Within PBEsol, Ba3SrNi2H8 (#38) is found to have an enthalpy of mixing ΔH_mix from the I4/mmm end members Sr2NiH4 and Ba2NiH4 of 5.322 meV atom⁻¹.